{"compound": "Ni3ZnGaGe", "space_group": "No. 187", "method": "r2SCAN", "net magnetic moment [μB/atom]": 0.00}
{"compound": "CH2N2", "space_group": "No. 43", "method": "PBEsol", "net magnetic moment [μB/atom]": 0.00}